With r2SCAN, we obtain for orthorhombic platinum gallium oxide PtGaO4 (Cmmm, no. 65) a density of 8.66 g/cm³, an energy above competing phases of 51 meV/atom, a cohesive energy of 4.45 eV/atom and a states at Fermi level of 0.41 per eV per atom. When CuS (P63/mmc) is measured, the cohesive energy is 670.2 kJ/mol (298 K). When CuS (covellite, P63/mmc) is measured, the density is 4.671 g/cm³ (synthetic material, specific gravity). With r2SCAN, we obtain for orthorhombic CuS (Cmcm, no. 63) a density of 4.74 g/cm³, an energy above competing phases of 8 meV/atom, a cohesive energy of 3.71 eV/atom and a states at Fermi level of 0.28 per eV per atom. With r2SCAN, we obtain for La2Au (Pnma) a density of 8.58 g/cm³, an energy above competing phases of -5 meV/atom, a cohesive energy of 4.38 eV/atom and a states at Fermi level of 0.90 per eV per atom. With r²SCAN+U, we obtain for monoclinic CuAs2O6 (C2/m, no. 12) a density of 5.76 g/cm³ and an energy above competing phases of -16 meV/atom. Calculations on orthorhombic Sr2Ga2F10·H2O (Cmce, no. 64) with r2SCAN yield a density of 4.26 g/cm³, an energy above competing phases of -13 meV/atom and a cohesive energy of 4.59 eV/atom. As measured, FeP (Pnma) has a density of 6.07 g/cm³ (MnP type, 298 K). Calculations on MnP-type FeP (Pnma, no. 62) with r2SCAN yield a density of 6.36 g/cm³, a cohesive energy of 4.47 eV/atom and a states at Fermi level of 0.10 per eV per atom. With r²SCAN0, we obtain for Y8Sc7InO24 (P-1) a density of 5.20 g/cm³ and an energy above competing phases of 19 meV/atom. Calculations on NbW2B4 (Immm) with r2SCAN yield a density of 12.14 g/cm³, an energy above competing phases of 8 meV/atom, a cohesive energy of 7.27 eV/atom and a states at Fermi level of 0.30 per eV per atom. Calculations on rhombohedral chromium tin oxide CrSn7O16 (R-3, no. 148) with r²SCANh yield a density of 7.40 g/cm³ and an energy above competing phases of 143 meV/atom. With r2SCAN, we obtain for tetragonal SrCu16Fe7Sn8Se32 (I-42m, no. 121) a density of 5.50 g/cm³, an energy above competing phases of 46 meV/atom, a cohesive energy of 3.58 eV/atom and a states at Fermi level of 0.00 per eV per atom. With r2SCAN, we obtain for rhombohedral barium lutetium oxide Ba3Lu4O9 (R32, no. 155) a density of 8.06 g/cm³, an energy above competing phases of 8 meV/atom and a cohesive energy of 6.54 eV/atom. With r2SCAN, we obtain for tau-Zr2Co21B6 a density of 8.42 g/cm³, a cohesive energy of 5.27 eV/atom and a states at Fermi level of 0.91 per eV per atom.